Simulation summary

With PBEsol + non-self-consistent spin-orbit coupling on rescaled r²SCAN geometries, we obtain for a substrate-free layer, 0.45 nm thick, parallel to the (101) plane of Al3Hf (I4/mmm) (D0₂₂ structure, 5 atomic layers, Al-terminated on both faces with the cut 0.90 Å above the next Al layer, 300 K, current along [010]) (remark: not checked against measurements) a width-normalised Sharvin conductance G_Sh/W of 4.66 G₀/nm, a conductance per unit cross-section in the ballistic limit of 0.806 ×10¹⁵ S/m², a ballistic conductance per unit area relative to bulk of 1.57 and a conductivity ratio σ/σ_bulk assuming equal, constant relaxation times of 1.42.